Computed values

Q: What does r2SCAN+rVV10//rev-vdW-DF2 give for breakdown of Al(C2H5)Cl2 already adsorbed on Al/Rh-terminated RhAl(110) into AlCl2* and C2H5* (remark: this method puts whole depositions too far uphill)?
A: The reaction energy (each species adsorbed separately) is 0.23 eV.

Task: estimate the CCSD(T)//ωB97X-D3(BJ) result for the gas-phase dissociative electron attachment e⁻ + Si(vinyl)2 → Si(vinyl)⁻ + C2H3 (remark: not checked against measurements).
Answer: thermochemical threshold energy at 0 K 2.52 eV

Q: What does LDA + Landauer transport give for Σ3 (112)[1-10] symmetric tilt grain boundary of CsCl-structured RuAl with substitutional Mn on Al sites (solute concentration per unit boundary area: 4.59 nm⁻²) (remark: the same calculation in r2SCAN missed its lab check on pure metals' clean boundaries; what a magnetic solute adds depends strongly on the functional; may not be converged)?
A: The specific resistance added to the clean boundary's is 0.577 fΩ m², the specific resistance is 1.20 fΩ m², the mean electron reflection probability is 62.0 % and the Landauer conductance per area is 0.5191 ×10¹⁵ S/m².

Task: estimate the LAK result for body-centered cubic Ta (structure optimized with r2SCAN).
Answer: product ρλ of resistivity and mean free path (constant mean free path) 4.54 ×10⁻¹⁶ Ω m²

Task: estimate the r2SCAN result for B on C's site next to interstitial O in 4H-SiC (P63mc) (4H polytype, charge -1, Cs symmetry, local vibrational mode: the highest of 2, shared by the defect's O and B).
Answer: isotope shift of the harmonic wavenumber (¹⁰B in place of ¹¹B at the defect's B) 17.9 cm-1, isotope shift of the harmonic wavenumber (¹⁸O in place of ¹⁶O at the defect's O) -43.9 cm-1 and isotope shift of the harmonic wavenumber (³⁰Si in place of ²⁸Si at a Si 1.58 Å from the defect's O) -2.8 cm-1

Task: estimate the r2SCAN result for an H atom (neighbours Zn at 1.68 Å (which has 4 O), Zn at 1.73 Å (4 O); nearest O at 2.52 and 2.57 Å) at interstitial H (charge -1; as H on metal; nearest metals Zn at 1.7 Å, Zn at 1.7 Å, Zn at 2.6 Å, In at 3.0 Å and Zn at 3.1 Å) in amorphous indium-zinc oxide (1:3 In:Zn) (remark: such values missed their lab check, which had only other elements; a learned potential made the glass; usually not the lowest form at this charge; includes a lasting rearrangement of the glass).
Answer: quadrupole coupling C_Q of ²H 0.074 MHz and field-gradient asymmetry η 0.09

Q: What does r2SCAN+rVV10 give for Pca21-phase Hf0.5Zr0.5O2 with germanium on 3.12% of its cation sites and charge-uncompensated vacancies on 3.12% of its O sites (stress-free cell, one SQS of composition Zr16Hf15GeO62, uniform +P to -P reversal, polar ↔ spacer layers)?
A: The mean travel of the anions relative to the cations is 0.524 Å and the effective charge of an anion over its travel is -2.06 e.

Task: estimate the HSE06 on r2SCAN geometries result for an O atom (bonded to 2 Ga and 1 Zn; 3.48 Å from the defect) at interstitial H (charge -1; as a hydroxyl; nearest metals Zn at 2.4 Å, Ga at 2.7 Å, In at 2.8 Å, In at 2.9 Å and Zn at 3.3 Å) in glassy InGaZnO4 (remark: such values missed their lab check; a learned potential made the glass; metals trap two of the electrons, and in HSE06 such forms are almost never as stable as charge +1; includes a lasting rearrangement of the glass).
Answer: quadrupole coupling C_Q of ¹⁷O 4.42 MHz

Task: estimate the B2GP-PLYP-D3(BJ)//ωB97X-D3(BJ) result for the gas-phase electron-impact dissociative ionization e + SiHF2Br → SiHF2⁺ + Br + 2e (remark: not checked against measurements).
Answer: thermochemical threshold energy at 0 K 12.52 eV

Task: estimate the HSE06 result for interstitial H in amorphous In-Ga-Zn oxide (In:Ga:Zn = 3:2:1) (mean over 8 sites with 2 In + 1 Ga around the hydroxyl's O) (remark: a learned potential made the glass; not checked against measurements).
Answer: lowest single-hop barrier (charge +1, the proton moves to another O) 0.72 eV

Q: What does optB88-vdW//rev-vdW-DF2 give for the reaction acac* → CH3CCHC(CH3)O* + O* on Al/Sc-terminated Al3Sc(111) (acac: acetylacetonate) (remark: the same calculation in rev-vdW-DF2 missed its lab check)?
A: The activation barrier from the adsorbed reactant is 0.25 eV.

Task: estimate the RPBE on rescaled PBEsol geometries result for cleavage fracture on a (0001) plane decorated with Mo_Co substitutional defects in hexagonal Co (P6_3/mmc) (Mo areal density 4.78 nm⁻², i.e. 1 per 4 in-plane primitive cells, uncharged cell, interlayer spacing 1.98 Å at the cut) (remark: the same calculation in PBEsol missed its lab check).
Answer: change in the relaxed work of separation per Mo atom (its segregation energy from the crystal to the new surface, negative if it embrittles) 0.16 eV and relative change in the relaxed work of separation (from the pure crystal's) 3.1 %

Task: estimate the PBEsol result for Cr on Mo's site at the 1/2⟨111⟩ edge dislocation in Mo (Im-3m) (Burgers vector 1/2⟨111⟩, line along ⟨112⟩, glide plane (110), one defect per 7.7 Å of line).
Answer: distance from Cr to its nearest atom (in the bulk) 2.68 Å and Löwdin charge of Cr (in the bulk) 0.32 e

Task: estimate the rev-vdW-DF2//r2SCAN+rVV10 result for the reaction Ge (second layer) + Si (top layer) → Ge (top layer) + Si (second layer) (direct exchange between the top two layers; the two bonded atoms swap places directly, with no adatom or vacancy to help) on clean strained Si(001)-(2×1), ε∥ = +1.5% (2.44 nm² supercell) (remark: not checked against measurements; a bare dimer is flat rather than buckled in some state; on this stretched face a flat dimer may be lower).
Answer: reaction energy -0.35 eV

Q: What does r2SCAN+rVV10 give for Pca2₁ Hf0.5Zr0.5O2 with 6.25% Ti on the cation sites ((111) epitaxial film, +1% biaxial strain, alloy modeled by one Hf15Zr15Ti2O64 SQS, polarization reversal of 32 formula units along the lowest path found without constraints) (remark: not checked against measurements)?
A: The switching barrier is 46.5 meV per formula unit.

Q: What does RPBE//rev-vdW-DF2 give for CH4* on CHC-precovered Rh(111), 4.0 CHC nm⁻² (supercell area of 1.01 nm²) (remark: the same calculation in rev-vdW-DF2 missed its lab check on clean surfaces; the surface itself rearranges)?
A: The adsorption energy (negative if bound) is 0.07 eV and the change in adsorption energy from the clean surface (positive if weaker) is -0.04 eV.

Q: What does r2SCAN+rVV10 give for a C atom (bonded to 3 H and Si; one of 6 alike) of gaseous bis(trimethylsilyl)tellurium (Te(SiMe3)2) (isolated molecule)?
A: The bond length C-H is 1.09 Å and the bond length C-Si is 1.87 Å.

Task: estimate the r2SCAN+rVV10 result for ZrO2:(In,Nb) in the polar Pca2₁ phase, on 3.12% and 3.12% of cation sites respectively (stress-free, one Zr30InNbO64 SQS, homogeneous ferroelectric reversal along the tetragonal-mediated path) (remark: not checked against measurements).
Answer: switching barrier 39.4 meV per formula unit, energy of the reversed state relative to the start, with the dopants left in place -0.8 meV per formula unit and spontaneous polarization (half the charge switched along c) 53.5 μC/cm²

Task: estimate the r2SCAN result for hcp-Ru STGB (11-24)[1-100] with B solute (one impurity atom per 0.65 nm²) (remark: this method missed its lab check).
Answer: segregation energy from an interstitial site in bulk Ru (negative if bound) (most stable site) -2.31 eV

Q: What does r2SCAN give for La on Zr's site next to interstitial H in monoclinic ZrO2 (P21/c) (charge -2, C1 symmetry, local vibrational mode: the highest of 3)?
A: The harmonic wavenumber is 1307 cm-1, the harmonic wavenumber (72-site cell, one k-point) is 1259 cm-1 and the harmonic wavenumber (D in place of the defect's H) is 942 cm-1.

Task: estimate the binary-encounter-Bethe (BEB) theory on Hartree-Fock orbitals with an ωB97M-V threshold result for gaseous WHCl (name: chlorohydridotungsten) (remark: not checked against measurements; Hartree-Fock's electronic state may differ from DFT's).
Answer: electron-impact ionization rate coefficient (Maxwellian electrons, kT = 2 eV) 4.9e-16 m³/s, electron-impact ionization rate coefficient (Maxwellian electrons, kT = 3 eV) 3.3e-15 m³/s, electron-impact ionization rate coefficient (Maxwellian electrons, kT = 5 eV) 1.8e-14 m³/s and electron-impact ionization rate coefficient (Maxwellian electrons, kT = 10 eV) 8e-14 m³/s

Task: estimate the CCSD(T)//ωB97X-D3(BJ) result for VH3⁻ formation by electron attachment to gas-phase V(O)H3 with loss of a neutral oxygen atom (remark: not checked against measurements; some of this molecule's thresholds have a large triples correction).
Answer: thermochemical threshold energy at 0 K 5.16 eV

Q: What does RPBE ΔSCF on r2SCAN+rVV10 geometries give for a C atom (in C2H5; bonded to 3 H and C, and to W of the surface) of reacted ZnEt2 (split into C2H5Zn (on W) and C2H5 (on W)) on bare W(110) (coverage 0.88 per nm²) (remark: not checked against measurements; other products may be lower)?
A: The core-level C 1s binding-energy shift (relative to C bonded to 3 H and C in gaseous ZnEt2, after adding the adsorbate-free surface's work function) is -0.67 eV.

Q: What does r2SCAN give for antipolar orthorhombic (Pbca) Hf0.5Zr0.5O2 with Gd on 6.25% of the cation sites, Si on 3.12% of the cation sites and compensating vacancies on 1.56% of the O sites (stress-free, one quasi-random Zr15Hf14Gd2SiO63 cell) (remark: not checked against measurements)?
A: The shortest edge of the pseudocubic cell is 5.057 Å, the middle edge of the pseudocubic cell is 5.110 Å and the longest edge of the pseudocubic cell is 5.252 Å.

Task: estimate the HSE06-D3(BJ)//r2SCAN+rVV10 result for the etch step (*CH2)SiF2(CH3) + HF(g) → *CH3 + SiF3(CH3)(g) (HF breaking the last Si-C back bond) on hydroxylated (101) face of α-cristobalite (SiO2) bearing 4.9 Q³ silanols per nm² (cell area 1.63 nm²) (remark: not checked against measurements).
Answer: adsorption energy before reaction (negative if bound) -0.60 eV, reaction energy (from the separated reactants to the separated products) -1.02 eV, reaction energy (from the separated reactants to the adsorbed products, before desorption) -1.41 eV and desorption energy of the gaseous product 0.39 eV

Q: What does r2SCAN-D4//ωB97X-D3(BJ) give for the gas-phase ion-pair formation e⁻ + TiCpH → TiCp⁺ + H⁻ + e⁻ (remark: not checked against measurements)?
A: The thermochemical threshold energy at 0 K is 7.93 eV.

Task: estimate the r2SCAN on HSE06 geometries result for O_i-Zn_Si in c-Si (charge -1, spin 1/2, about Cs symmetry, nucleus: Si with 4 Si at 2.36 to 2.37 Å, 5.56 Å from the atom with the most spin).
Answer: net spin on the atom (in its Voronoi cell) 0.056 electrons

Q: What does HSE06 on r2SCAN geometries give for a Ga atom (bonded to 4 O at 1.81 to 1.92 Å) in amorphous InGaZnO_x (In/Ga/Zn molar ratio 1/2/1) (quenched, defect-free, sample ID 1) (remark: such values missed their lab check; a learned potential made the glass; the sign means little, as η is near 1)?
A: The quadrupole coupling C_Q of ⁷¹Ga is 21.2 MHz.

Task: estimate the r2SCAN + T-matrix and Boltzmann transport result for H_i in cubic BAs (charge-neutral, 1 unpaired spin) (remark: this method missed its lab check; leaves out scattering by the defect's spin or reorientation; rough, as an atom is too loosely held to be harmonic).
Answer: lattice thermal conductivity at 300 K (1e17 defects/cm³) 1430 W/(m K), lattice thermal conductivity at 300 K (1e18 defects/cm³) 1270 W/(m K), lattice thermal conductivity at 300 K (1e19 defects/cm³) 673 W/(m K), lattice thermal conductivity at 300 K (1e20 defects/cm³) 195 W/(m K) and lattice thermal conductivity at 300 K (1e21 defects/cm³) 65.0 W/(m K)

Task: estimate the rev-vdW-DF2 result for adsorbed CH2N(CH)CHC on the Ni-terminated (100) surface of δ-Ni2Si (axis convention b < a < c).
Answer: net Bader charge on the adsorbate -1.30 e, work function change on adsorption (one adsorbate per 1.05 nm²) -0.39 eV and highest harmonic wavenumber of the adsorbate 3054 cm-1

Q: What does transition-state theory on r2SCAN+rVV10 give for the reaction O-H* + HfCp2Cl2 → O-Hf(C5H5)Cl2* + CpH (HfCp2Cl2 = dichlorobis(cyclopentadienyl)hafnium) at a full inhibitor layer of (dimethylamino)trimethylsilane (bound by SiMe3(NMe2) + H* → SiC3H9* + C2H7N; 2.5 per nm²) on a-HfO2 with a surface OH coverage of 6.7 per nm² (A = 1.19 nm², P = 10 Pa) (remark: not checked against measurements; from a constrained structure, not a true saddle; one patch of a glass that a learned potential made; with estimated vibrations)?
A: The log10 of the prefactor of the reaction from the adsorbed state in s⁻¹ (250 °C) is 11.6 and the log10 of the rate constant of the reaction from the adsorbed state in s⁻¹ (250 °C) is -15.5.

Task: estimate the HSE06 result for C15 Ir2Sc (structure optimized with r2SCAN) (remark: the lattice has imaginary phonons at 295 K in one or more functionals).
Answer: mean Fermi velocity 3.88 ×10⁵ m/s